Simulation summary

Q: What does r2SCAN meta-GGA give for V₇Mo₂ in C2/m, no. 12 (+2.25% biaxial strain in the (100) plane)?
A: The average DOS within approximately ±0.2 eV of the Fermi level is 1.305 states/eV per atom, the E_strained − E_unstrained is 13.20 meV/atom and the average in-plane stress (tensile positive) is 6.490 GPa.